Computed values

regular Hf–O bond near the interface between amorphous In3GaZn2O8 and amorphous HfO2 on top of it, 1.7 Å into the amorphous HfO2 from interface 1, total charge 0, reaction: among the atoms of Hf-O + H2, a step that breaks Zn-O and H-H and forms In-H, Zn-O and O-H by HSE06 + transition-state theory with a kT/h prefactor (remark: one path at one site in one model; a more direct path may be much lower; not checked against measurements) → log10 of the zero-point-energy-corrected forward reaction frequency in Hz (s⁻¹) at 125 °C 8.6, log10 of the zero-point-energy-corrected forward reaction frequency in Hz (s⁻¹) at 400 °C 10.6, log10(k_reverse [s⁻¹]) at 125 °C, incl. ZPE 6.5, log10(k_reverse [s⁻¹]) at 400 °C, incl. ZPE 9.3
O vacancy near the SiO2/Si(001) interface (model 2), 1.4 Å into the amorphous SiO2 from interface 1, total charge +1, reaction: Si-H-Si → Si-Si + H on a nearby anion by HISS + transition-state theory with a kT/h prefactor (remark: one path at one site in one model; not checked against measurements) → log10 of the zero-point-energy-corrected forward reaction frequency in Hz (s⁻¹) at 125 °C -14.0, log10 of the zero-point-energy-corrected forward reaction frequency in Hz (s⁻¹) at 400 °C -2.8, log10(k_reverse [s⁻¹]) at 125 °C, incl. ZPE -6.5, log10(k_reverse [s⁻¹]) at 400 °C, incl. ZPE 1.7
oxygen vacancy near the a-Al2O3/a-In3GaZn2O8 interface, 2.4 Å into the amorphous In3GaZn2O8 from interface 2, total charge 0, reaction: the O vacancy + H2 → 2 H on its cations by HISS + transition-state theory with a kT/h prefactor (remark: one path at one site in one model; not checked against measurements) → log10 of the zero-point-energy-corrected forward reaction frequency in Hz (s⁻¹) at 125 °C -6.6, log10 of the zero-point-energy-corrected forward reaction frequency in Hz (s⁻¹) at 400 °C 1.6, log10(k_reverse [s⁻¹]) at 125 °C, incl. ZPE -4.6, log10(k_reverse [s⁻¹]) at 400 °C, incl. ZPE 2.8
Si dangling bond bonded to three C atoms near the interface between nitrided SiO2 and the polar faces of 4H-SiC, 0.7 Å into the 4H-SiC from interface 1, the Si face, (0001), of 4H-SiC against nitrided SiO2, total charge 0, reaction: Si• + HF → Si-F + H by r2SCAN + transition-state theory with a kT/h prefactor (remark: one path at one site in one model; the reactants have a lower arrangement; not checked against measurements) → log10 of the zero-point-energy-corrected forward reaction frequency in Hz (s⁻¹) at 125 °C 3.3, log10 of the zero-point-energy-corrected forward reaction frequency in Hz (s⁻¹) at 400 °C 7.5